the gas-phase dissociative electron attachment e⁻ + AlMe(AsH3) → Al(AsH3)⁻ + CH3 / r²SCAN-D4//ωB97X-D3(BJ) (remark: not checked against measurements) / thermochemical threshold at 0 K 1.83 eV
gas-phase dissociative ionization e⁻ + CrO2HEt → Cr(O)HEt⁺ (rearranged) + O + 2 e⁻ / CCSD(T)//ωB97X-D3(BJ) (remark: not checked against measurements; a large triples correction) / thermochemical threshold at 0 K 12.52 eV
gas-phase ion-pair dissociation e⁻ + TaCl₅(C₂H₄) → TaCl₄(C₂H₄)⁺ + Cl⁻ + e⁻ / B2GP-PLYP-D3(BJ)//ωB97X-D3(BJ) (remark: not checked against measurements) / thermochemical threshold at 0 K 7.06 eV
gas-phase dissociative electron attachment e⁻ + GeMe3(tBu) → GeMe2(tBu)⁻ + CH3 / PBE0-D3(BJ)//ωB97X-D3(BJ) (remark: not checked against measurements) / thermochemical threshold at 0 K 2.12 eV
gas-phase dissociative ionization e⁻ + PH2(NMe2) → PH(NMe2)⁺ + H + 2 e⁻ / B2GP-PLYP-D3(BJ)//ωB97X-D3(BJ) (remark: not checked against measurements) / thermochemical threshold at 0 K 9.67 eV
gas-phase dissociative electron attachment e⁻ + InMe(iBu) → In(iBu) + CH3⁻ / r²SCAN-D4//ωB97X-D3(BJ) (remark: not checked against measurements) / thermochemical threshold at 0 K 1.25 eV
gas-phase ion-pair formation e⁻ + (SiMe2OMe)2O → (CH3)2SiOSi(CH3)2OCH3⁺ (rearranged) + OCH3⁻ + e⁻, parent molecule: 1,3-dimethoxytetramethyldisiloxane / ωB97M-V//ωB97X-D3(BJ) (remark: not checked against measurements) / thermochemical threshold at 0 K 8.44 eV
the gas-phase dissociative electron attachment e⁻ + AlH2(NHtBu) → AlH(NHtBu) + H⁻ / PBE0-D3(BJ)//ωB97X-D3(BJ) (remark: not checked against measurements) / thermochemical threshold at 0 K 2.82 eV
gas-phase dissociative electron attachment e⁻ + Sn(tBu)(NMe2) → Sn(NMe2)⁻ + tBu / PBE0-D3(BJ)//ωB97X-D3(BJ) (remark: not checked against measurements) / thermochemical threshold at 0 K 1.06 eV
gas-phase dissociative electron attachment e⁻ + HNEt2 → CH3CH2NHCH2CH2⁻ + H, parent molecule: diethylamine / r²SCAN-D4//ωB97X-D3(BJ) (remark: not checked against measurements) / thermochemical threshold at 0 K 3.99 eV
dissociative attachment of a free electron to YCl₂(SH) (gas phase, products YCl(SH)⁻ and Cl) / PBE0-D3(BJ)//ωB97X-D3(BJ) (remark: not checked against measurements) / thermochemical threshold at 0 K 3.94 eV
gas-phase dissociative ionization e⁻ + B(OiPr)3 → B(OiPr)2⁺ + OiPr + 2 e⁻ / ωB97M-V//ωB97X-D3(BJ) (remark: not checked against measurements) / thermochemical threshold at 0 K 11.27 eV
gas-phase dissociative electron attachment e⁻ + SiH3(NEtMe) → SiH2(NEtMe) + H⁻ / r²SCAN-D4//ωB97X-D3(BJ) (remark: not checked against measurements) / thermochemical threshold at 0 K 2.88 eV
dissociative electron attachment to gas-phase SiF₃(NiPr₂) producing SiF₃⁻ and NiPr₂ / PBE0-D3(BJ)//ωB97X-D3(BJ) (remark: not checked against measurements) / thermochemical threshold at 0 K 2.01 eV
gas-phase dissociative electron attachment e⁻ + ZnH(tBu) → Zn(tBu) + H⁻ / B2GP-PLYP-D3(BJ)//ωB97X-D3(BJ) (remark: not checked against measurements) / thermochemical threshold at 0 K 2.57 eV
electron-impact ion-pair formation from gas-phase WOCl₄(C₂H₄) producing WOCl₄⁻ and C₂H₄⁺ / PBE0-D3(BJ)//ωB97X-D3(BJ) (remark: not checked against measurements) / thermochemical threshold at 0 K 6.92 eV
gas-phase dissociative electron attachment e⁻ + BH(OMe)2 → B(OMe)2⁻ + H / PBE0-D3(BJ)//ωB97X-D3(BJ) (remark: not checked against measurements) / thermochemical threshold at 0 K 4.04 eV
reaction Ni(C₂H₄)(CO)₃(g) + e⁻ → Ni(CO)₃⁺(g) + C₂H₄(g) + 2e⁻ / PBE0-D3(BJ)//ωB97X-D3(BJ) (remark: not checked against measurements; the double hybrid and the other functionals disagree) / thermochemical threshold at 0 K 8.55 eV
the gas-phase ion-pair formation e⁻ + BH2(NCO) → BH2⁺ + NCO⁻ + e⁻ / PBE0-D3(BJ)//ωB97X-D3(BJ) (remark: not checked against measurements) / thermochemical threshold at 0 K 10.89 eV
gas-phase dissociative ionization e⁻ + BuPO3H2 → CH3CH2CH2CH2PO2OH⁺ (rearranged) + H + 2 e⁻, parent molecule: butylphosphonic acid / PBE0-D3(BJ)//ωB97X-D3(BJ) (remark: not checked against measurements) / thermochemical threshold at 0 K 12.18 eV
gas-phase dissociative ionization e⁻ + Ir(Me-amd) → Ir + Me-amd⁺ (rearranged) + 2 e⁻, Me-amd: N,N'-dimethylacetamidinato / r²SCAN-D4//ωB97X-D3(BJ) (remark: not checked against measurements; includes a large, rough spin-orbit shift) / thermochemical threshold at 0 K 11.28 eV
reaction MoBr(CO)(g) + e⁻ → MoBr⁺(g) + CO(g) + 2e⁻ / CCSD(T)//ωB97X-D3(BJ) (remark: not checked against measurements) / thermochemical threshold at 0 K 9.48 eV
the gas-phase ion-pair formation e⁻ + GeF2(OH) → GeF2⁺ + OH⁻ + e⁻ / r²SCAN-D4//ωB97X-D3(BJ) (remark: not checked against measurements) / thermochemical threshold at 0 K 11.81 eV
ionizing collision of an electron with a free FeBr(CO)₂ molecule producing Fe(CO)₂ + Br⁺ + 2e / CCSD(T)//ωB97X-D3(BJ) (remark: not checked against measurements; a ground state's spin is unsure; spin-contaminated) / thermochemical threshold at 0 K 15.12 eV